Computed values

[DFT-HSE06] interstitial C near the interface of SiO2 on 4H-SiC(11-20), 2.5 Å into the amorphous SiO2 from interface 2, bonded to 2 O + 1 Si at charge +2, bonded to 2 O + 1 Si at charge -2 (remark: one site in one model; its rebonding leaves an atom further out short of a bond): net spin moment (charge state -2) = 0.00 μB, length of the C atom's shortest bond, to O (charge state -2) = 1.198 Å, intrinsic atomic orbital (IAO) charge of the C atom (charge state -2) = 0.29 e